Calculated properties

β-TeO2 (Pbca), (001) surface, ending in Te over 2 O by r²SCAN+rVV10 → out-of-plane displacement of outer tellurium atoms (positive away from the slab centre) -0.05 angstrom
La3Co2Zn2(20-1) slab (C2/m), terminated by a half layer of La over LaZn by DFT-r2SCAN → out-of-plane displacement of outer lanthanum atoms (positive away from the slab centre) -0.40 angstrom
Y2Al3Si2(11-2) slab (C2/m), terminated by Si over Y2Al3 by DFT-r2SCAN → out-of-plane displacement of outer silicon atoms (positive away from the slab centre) 0.05 angstrom
CaPdF6(01-12) slab (R-3), terminated by F over 2 F by DFT-r2SCAN → out-of-plane displacement of outer fluorine atoms (positive away from the slab centre) 0.01 angstrom
UNi2B2C(112) slab (I4/mmm), terminated by B over UNi2C by DFT-r2SCAN → out-of-plane displacement of outer boron atoms (positive away from the slab centre) -0.20 angstrom
Co3Ni(111) slab (Pm-3m), terminated by Co3Ni over Co3Ni by DFT-r2SCAN → out-of-plane displacement of outer cobalt atoms (positive away from the slab centre) -0.07 angstrom, out-of-plane displacement of outer nickel atoms (positive away from the slab centre) 0.01 angstrom
silver zinc phosphate(021) slab (P2_1/c), terminated by ZnO over AgO2 by DFT-r2SCAN → out-of-plane displacement of outer zinc atoms (positive away from the slab centre) -0.41 angstrom, out-of-plane displacement of outer oxygen atoms (positive away from the slab centre) -0.02 angstrom
Mo4Co2C(100) slab (Fd-3m), terminated by a half layer of Mo over Mo by DFT-r2SCAN → out-of-plane displacement of outer molybdenum atoms (positive away from the slab centre) -0.36 angstrom
LaNiGe2 (Cmcm), (001) surface, ending in LaNiGe2 over LaNiGe2 by DFT-r2SCAN → out-of-plane displacement of outer lanthanum atoms (positive away from the slab centre) -0.02 angstrom, out-of-plane displacement of outer nickel atoms (positive away from the slab centre) -0.13 angstrom
Sr2Ir5B4(010) slab (Fmmm), terminated by a half layer of Sr2Ir over 2 B by DFT-r2SCAN → out-of-plane displacement of outer strontium atoms (positive away from the slab centre) -0.12 angstrom, out-of-plane displacement of outer iridium atoms (positive away from the slab centre) -0.17 angstrom
popovite (Cu5O2(AsO4)2), (111) surface plane, terminated by O over O by DFT-r2SCAN → out-of-plane displacement of outer oxygen atoms (positive away from the slab centre) 0.05 angstrom
BaNi2Ge(011) slab (Pmmn), terminated by Ba over Ni by DFT-r2SCAN → out-of-plane displacement of outer barium atoms (positive away from the slab centre) -0.06 angstrom